Computed values

When a Ga atom (bonded to 4 O; 2.39 Å from the defect) at interstitial H (charge -1; as a hydroxyl; nearest metals Ga at 2.4 Å, In at 2.4 Å, Ga at 2.6 Å, Ga at 2.7 Å and Ga at 3.3 Å) in amorphous In-Ga-Zn-O (In:Ga:Zn = 1:4:1) is calculated with r²SCAN (remark: such values missed their lab check; a learned potential made the glass; metals trap two of the electrons, and in HSE06 such forms are almost never as stable as charge +1; includes a lasting rearrangement of the glass), the ⁷¹Ga quadrupolar coupling constant C_Q is -15.8 MHz and the η$_{Q}$ is 0.33. We ran rev-vdW-DF2//r²SCAN+rVV10 on bis(cyclopentadienyl)dihydridomolybdenum adsorbed on a full inhibitor layer of aniline (bound by aniline → C6H6N* + ½ H2; 2.0 per nm²), less one molecule per cell, on W (110), bare (1.48 nm² cell) (remark: not checked against measurements) and found that its molecular E$_{ads}$, negative for exothermic adsorption is -4.15 eV. We ran r²SCAN + Boltzmann transport with a constant mean free path on β-Ta$_{2}$H [#21] (r2SCAN structure, axes a < b < c) (remark: this method missed its lab check) and found that its ordinary R$_{H}$ at 295 K (H ∥ a, low-field limit, negative if electron-like) is 2.71 ×10⁻¹⁰ m³/C, its ordinary Hall coefficient R$_{0}$ at 295 K in a weak field parallel to b (negative for electron-like carriers) is 1.57 ×10⁻¹⁰ m³/C, its low-field ordinary Hall coefficient R$_{H}$ at 295 K for B ∥ c is 0.979 ×10⁻¹⁰ m³/C and its ordinary R$_{H}$ at 295 K (low-field limit, directional average, negative if electron-like) is 1.75 ×10⁻¹⁰ m³/C. We ran r²SCAN on Bi incorporated on the Cu sublattice (Bi$_{Cu}$) in cuprite (Cu$_{2}$O) and found that its shortest Bi–O bond length, q = +2 is 2.28 Å, its magnitude of the Bi displacement from its lattice site for defect charge +2 is 0.04 Å, its shortest Bi–O bond length, q = +1 is 2.30 Å, its magnitude of the Bi displacement from its lattice site for defect charge +1 is 0.01 Å, its shortest Bi–O bond length, q = 0 is 2.34 Å and its magnitude of the Bi displacement from its lattice site for defect charge 0 is 0.00 Å. We ran r²SCAN with a full core hole on an O atom (neighbours Ga at 1.84 Å (which has 4 O), Ga at 1.84 Å (4 O), Zn at 1.99 Å (4 O)) in amorphous In-Ga-Zn-O (In:Ga:Zn = 4:2:3) (defect-free, quenched sample 3, 1 eV broadening, energy scale calibrated to ZnO's measured peak) (remark: such values missed their lab check; a learned potential made the glass) and found that its O K-edge onset energy (σ = 0.25 Mb) is 532.76 eV, its O K-edge XAS centroid (528–548 eV) is 538.63 eV, its E$_{peak}$ (O K-edge XAS, peak 1 of 2) is 536.1 eV and its energy of the 2nd of 2 maxima in the oxygen K-edge X-ray absorption spectrum is 543.5 eV. We ran r²SCAN on an O atom (bonded to 1 In and 3 Zn at 1.91 to 2.12 Å) in amorphous In-Ga-Zn-O (In:Ga:Zn = 5:1:3) (defect-free, quenched sample 1) (remark: such values missed their lab check; a learned potential made the glass) and found that its ¹⁷O quadrupolar coupling constant C_Q is 2.13 MHz and its η$_{Q}$ is 0.83. We ran CCSD(T)-corrected RPA+rSE//r²SCAN+rVV10 on EtOH adsorbed on Si(100)-(2×1), with one Cl on each dimer atom (coverage 0.85 per nm², intact) (remark: not checked against measurements) and found that its ΔE$_{ads}$ (negative means binding) is -0.24 eV. When one Pt atom on suspended single-layer 1T-SnS$_{2}$ with a closest-spaced pair of V_S, one per face (at the transition state for passing through) is calculated with r²SCAN+rVV10, the out-of-plane distance from the centre plane of the sheet is 0.70 Å, the Bader charge on the Pt atom is -0.29 e, the Hirshfeld moment on Pt is 0.00 Bohr magnetons, the total magnetization is 0 Bohr magnetons, the closest Pt–S distance is 2.31 Å and the closest Pt–Sn distance is 2.53 Å. We ran r²SCAN+rVV10//rev-vdW-DF2 on the SiH$_{2}$/Mo(321) adsorption system (remark: the same calculation in rev-vdW-DF2 missed its lab check; some starts fell apart, so it may be short-lived) and found that its energy of formation from SiH$_{4}$(g) and H$_{2}$(g) is -2.37 eV. We ran r²SCAN on a Ga atom (bonded to 5 O; 3.43 Å from the defect) at an O vacancy (charge 0; the missing O was bonded to 1 In and 2 Ga; nearest metals Ga at 1.4 Å, Ga at 2.0 Å, In at 2.1 Å, Ga at 3.4 Å and Ga at 3.4 Å) in amorphous In-Ga oxide (In:Ga = 1:2) (remark: not checked against measurements; a learned potential made the glass; with the core hole its sign may differ) and found that its Ga 1s binding energy shift in the initial-state approximation, relative to the Ga mean in the pristine film is -0.14 eV and its initial-state Ga 1s core-level binding energy shift relative to the same atom in the defect-free structure is 0.04 eV. When loss of a neutral Ga atom from gaseous GaCl⁺ to give Cl⁺ is calculated with ωB97M-V//ωB97X-D3(BJ) (remark: not checked against measurements), the ΔE$_{diss}$(0 K) is 7.81 eV. When an O atom (bonded to 1 In and 2 Ga; to 2 In and 2 Ga without the defect; 1.81 Å from the defect) at interstitial H (charge +1; as a hydroxyl; nearest metals Ga at 2.5 Å, Ga at 2.5 Å, In at 2.7 Å, In at 2.7 Å and In at 3.0 Å) in melt-quenched amorphous InGaZnO$_{4}$ (quench rate 3 K/ps) is calculated with LAK on r²SCAN geometries (remark: such values missed their lab check; a learned potential made the glass), the ¹⁷O quadrupolar coupling constant C_Q is 3.34 MHz. When TiO$_{2}$ in the anatase structure ((001) film at -3% biaxial strain, space group I41/amd, the ideal anatase cell's axes a ≤ b) is calculated with r²SCAN+rVV10 (remark: not checked against measurements), the a-axis length is 3.662 Å, the unit cell parameter b is 3.662 Å, the c lattice parameter is 9.999 Å and the volume per f.u. is 33.52 Å^3. We ran r²SCAN on an O atom (bonded to 4 Zn; 2.77 Å from the defect) at an O vacancy holding one H (charge -1; as H on metal; the missing O was bonded to 1 Ga and 3 Zn; nearest metals Zn at 1.4 Å, Zn at 1.9 Å, Zn at 2.0 Å, Ga at 2.3 Å and Zn at 3.3 Å) in non-crystalline Ga-Zn oxide of metal composition Ga:Zn = 1:5 (remark: not checked against measurements; a learned potential made the glass; it may ionize in a larger cell; metals trap two of the electrons, and in HSE06 such forms are almost never as stable as charge +1; without the cell's charged background, about 0.2 eV higher per unit of positive charge; with the core hole its sign may differ) and found that its O 1s binding energy shift in the initial-state approximation, relative to the O mean in the pristine film is -0.02 eV and its initial-state O 1s core-level binding energy shift relative to the same atom in the defect-free structure is 0.02 eV. When the reaction NH3* → NH2* + H* on Ir(111) precovered with 1.9 acac per nm² (1.61 nm² cell, acac: acetylacetonate) is calculated with rev-vdW-DF2 (remark: not checked against measurements), the reaction energy at infinite separation of the adsorbed species is 0.58 eV. We ran r²SCAN+rVV10 on a C atom (bonded to 2 C and S) of intact adsorbed PhSH on hydroxylated monoclinic HfO$_{2}$($\bar{1}$11) surface (2.3 terminal OH/nm², 2.3 bridging OH/nm²) (coverage 0.76 per nm²) and found that its bond length d(C-C) is 1.39 Å, its length of the C–S bond is 1.77 Å and its height above the topmost non-hydrogen atom of the adsorbate-free surface is 1.6 Å. When Si on the Co site (Si$_{Co}$) in fluorite-type CoSi$_{2}$ [#225] is calculated with RPBE (remark: not checked against measurements), the triply degenerate eigenvalue of the elastic dipole tensor (> 0 for dilatation of the crystal) is 8.2 eV. We ran HSE06 on r²SCAN geometries on a Zn atom (bonded to 4 O; 3.53 Å from the defect) at an O vacancy holding one H (charge +1; as H on metal; the missing O was bonded to 1 In, 1 Ga and 2 Zn; nearest metals Zn at 2.0 Å, Zn at 2.0 Å, In at 2.2 Å, Ga at 2.5 Å and Zn at 3.4 Å) in amorphous In-Ga-Zn-O (In:Ga:Zn = 1:1:2) (remark: such values missed their lab check; a learned potential made the glass) and found that its QCC C_Q for Zn-67 is 18.5 MHz. We ran transition-state theory on optB88-vdW//r²SCAN+rVV10 on the reaction C4H10O3P* + H2O → BuPO3H2 + OH* at a full inhibitor layer of butylphosphonic acid (bound by BuPO3H2 + OH* → PC4H10O3* + H2O; 4.7 per nm²) on amorphous Ta2O5 with 4.7 OH per nm² (1.27 nm² cell, gas at 10 Pa) (remark: r2SCAN+rVV10 missed its lab check on layers' densities and losses; a higher saddle may lie on the way; no saddle was found; one patch of a glass that a learned potential made; the barrier from the intact adsorbed state is unknown; the loss may only thin the layer; the reference surface relaxed to a lower form; the slab has a lower form) and found that its log10 of net reaction events per site per second at 150 °C, disregarding competing reactions is -8.1, its log10 of net reaction events per site per second at 250 °C, disregarding competing reactions is -4.7, its log10 of net reaction events per site per second at 350 °C, disregarding competing reactions is -2.4 and its log10 of net reaction events per site per second at 450 °C, disregarding competing reactions is -0.8. When Ga on Si's site in alpha-quartz SiO2 [P3221] (charge +1, spin 1, about C1 symmetry, nucleus: Si with 4 O at 1.58 to 1.69 Å, 1.69 Å from the atom with the most spin, the higher in isotropic coupling's size of 2 such) is calculated with PBEsol on HSE06 geometries (remark: HSE06, which gave the structure, may spread the hole too far), the ∫(ρ↑ − ρ↓) dV over the atom's Voronoi cell is -0.009 electrons. When the gas-phase reaction Si(nPr)(OMe)3 + NH3 → Si(nPr)(NH2)(OMe)2 + MeOH is calculated with PBE0-D3(BJ) (remark: not checked against measurements; the barrier from the reactants' complex may be much higher), the Δ‡H (one step, 298 K, from separated reactants) is 109.7 kJ/mol and the ΔS$_{act}$ at 298 K, 1 bar (one step, reactants at infinite separation) is -176 J/(mol K). We ran r²SCAN-D4//PBE0-D3(BJ) on the gas-phase reaction AlH2(NHMe) → AlH + MeNH2 (remark: not checked against measurements; the program warned about an electronic state) and found that its single-step enthalpy barrier at 298 K is 263.7 kJ/mol. We ran r²SCAN on a Zn atom (bonded to 4 O; 2.23 Å from the defect) at an O vacancy (charge +2; the missing O was bonded to 1 In and 3 Zn; nearest metals Zn at 2.0 Å, Zn at 2.2 Å, In at 2.4 Å, Zn at 2.7 Å and Zn at 3.3 Å) in non-crystalline In-Zn oxide of metal composition In:Zn = 1:2 (remark: not checked against measurements; a learned potential made the glass; includes a lasting rearrangement of the glass; without the cell's charged background, about 0.2 eV higher per unit of positive charge; with the core hole its sign may differ) and found that its Zn 1s binding energy shift in the initial-state approximation, relative to the Zn mean in the pristine film is 0.12 eV and its initial-state Zn 1s core-level binding energy shift relative to the same atom in the defect-free structure is 0.21 eV. When a monovacancy next to an interstitial H atom (V$_{Ge}$–H$_{i}$) in diamond-cubic Ge [#227] (at the measured lattice, charge -3, C3v symmetry, local vibrational mode: the highest of 2, mainly a stretch of Ge-H) is calculated with GGA-PBEsol (remark: the cell may be too small), the harmonic wavenumber for a supercell of 64 lattice sites with single-k-point sampling is 1782 cm-1. We ran r²SCAN ΔSCF on HSE06 geometries on an O atom (bonded to 2 Al at 1.78 to 1.96 Å and 1 Ga at 1.94 Å; 1.1 Å into the amorphous Al2O3 from the interface at the Ga face (0001) of Al0.25Ga0.75N) in a stack of Al$_{2}$O$_{3}$/Al$_{0.25}$Ga$_{0.75}$N(0001) (remark: atoms' shifts narrowly missed their lab check; one small model of the interface; the glass has partly ordered) and found that its O 1s binding energy shift relative to the average inside the amorphous Al$_{2}$O$_{3}$ is 0.01 eV. When the formation of Ti(SiCl2I)I3 from TiI4 and SiCl2 via gas-phase insertion is calculated with PBE0-D3(BJ)//ωB97X-D3(BJ) (remark: the same calculation in ωB97M-V missed its lab check on transition metals' reaction enthalpies; a species has a lower, rearranged form), the ΔH$_{rxn}$ at 298 K is -89.7 kJ/mol. When aqueous [Ru(CH3O3S)(H2O)5]²⁺ (octahedral, doublet, ligand bound by 1 sulfuryl O; ligand, in any protonation state: methanesulfonate) is calculated with B3LYP-D4/C-PCM with no outer waters, the highest ν$_{harm}$ is 3778 cm-1. When MeOH adsorbed on bare NiSi(010), in the setting Pnma, whose b is the shortest axis (coverage 0.89 per nm², intact) is calculated with rev-vdW-DF2 (remark: not checked against measurements; the thin slab distorts; the surface is metastable, as it has a lower form), the ΔE$_{ads}$ (negative means binding) is -0.90 eV. We ran LDA on yttrium-doped Hf$_{0.5}$Zr$_{0.5}$O$_{2}$ in the polar Pca2_1 phase, Y on 6.25% of cation sites with compensating V_O on 1.56% of O sites ((001) film at 0% biaxial strain, one quasi-random Hf15Zr15Y2O63 cell, uniform polarization reversal with the polar and spacer layers swapping roles) (remark: not checked against measurements) and found that its polarization reversal barrier is 45.7 meV per formula unit, its total energy change on polarization reversal with the dopant configuration frozen is 18.7 meV per formula unit and its c-axis spontaneous polarization, half the polarization change on switching is 51.1 μC cm⁻². When an unsupported 6-cation-layer Hf$_{0.5}$Zr$_{0.5}$O$_{2}$ (100) slab cleaved from the antipolar Pbca phase (indexed on a 10.0 × 5.2 × 5.1 Å cell, Hf and Zr in alternate planes, with 2 H2O taken up on each face per 27 Å² cell) is calculated with r²SCAN on r²SCAN+rVV10 geometries (remark: not checked against measurements; sensitive to the arrangement of H), the absolute difference in E$_{vac}$ between the top and bottom surfaces is 0.00 eV. We ran binary-encounter-Bethe (BEB) theory on Hartree-Fock orbitals with an ωB97M-V threshold on gaseous Hf(NMe2)(OEt) (name: (dimethylamido)(ethoxo)hafnium) (remark: not checked against measurements; Hartree-Fock's electronic state may differ from DFT's) and found that its Maxwell-averaged electron ionisation rate coefficient ⟨σv⟩ at T$_{e}$ = 2 eV is 2.5e-15 m³/s, its Maxwell-averaged electron ionisation rate coefficient ⟨σv⟩ at T$_{e}$ = 3 eV is 1.1e-14 m³/s, its Maxwell-averaged electron ionisation rate coefficient ⟨σv⟩ at T$_{e}$ = 5 eV is 4.2e-14 m³/s and its Maxwell-averaged electron ionisation rate coefficient ⟨σv⟩ at T$_{e}$ = 10 eV is 1.6e-13 m³/s. We ran HSE on N on O's site in a stack of monoclinic HfO$_{2}$(010) between TiN(001) electrodes (2.1 Å from the electrode's outer plane at interface 1, at a site bonded to 3 Hf + 1 Ti, 9.4×10¹³ per cm²) (remark: one site in one model; includes another atom's leaving its site; includes a wider rearrangement of the stack; not checked against measurements) and found that its defect formation energy at the electrode Fermi level, referenced to N$_{2}$ and O$_{2}$ molecules is 1.55 eV.